Calculated properties

MnFe8 intermetallic [I4/mmm, No. 139] was studied in PBEsol, where its E_f equals 0.03 eV atom⁻¹.